{"compound": "ordered Rb₀.₅K₀.₅MnF₃", "space_group": "I4̄2m, no. 121", "method": "PBEsol+U", "remark": "not the ground state; doubtful: it includes the strain energy of another functional's geometry", "enthalpy of mixing ΔH_mix from the I4/mcm end members KMnF₃ and RbMnF₃ [meV per atom]": 2.495}
{"compound": "SrSnGeO₅", "space_group": "C2/c, no. 15", "system": "neutral native oxygen interstitial, 32 atoms/cell", "method": "DD-r2SCANH", "calculated max. energy gap near EF [eV]": 5.512, "calculated ε(lowest unoccupied) − ε(highest occupied) [eV]": 5.512}
{"compound": "TaNb₂Mo₃", "space_group": "P4/mmm, no. 123", "method": "SevenNet-0 (machine-learned potential)", "min. optical phonon freq. at Γ (imag. as negative) [cm⁻¹]": 70.19}
{"compound": "YScIrNi", "space_group": "F4̄3m, no. 216", "method": "r²SCAN", "a [Å]": 6.592}
{"compound": "K3BiO4", "space_group": "P-1", "system": "(110) surface, 7.6 Å film", "method": "HSE06", "calculated band-gap energy [eV]": 2.81}
{"compound": "PdNiAgIn2", "space_group": "P3m1", "system": "Au substituting for Pd (next to 6 Ag, 2 In and 3 Ni), 1 in 6", "method": "r²SCAN", "a [Å]": 4.432, "lattice parameter c [Å]": 10.86, "⟨d⟩ from the doped site to its 11 NNs [Å]": 2.850, "ΔV/V (per-atom volumes) [%]": 0.673}
{"compound": "ordered Cs₁.₅Na₀.₅AuAs", "space_group": "Pm, no. 6", "method": "r²SCAN", "average electron effective mass [mₑ]": 0.45}
{"compound": "Rb2YScS4", "space_group": "P-3m1", "system": "(11-20) surface, 7.8 Å film", "method": "BEEF-vdW", "E_vac − E_VBM [eV]": 4.64}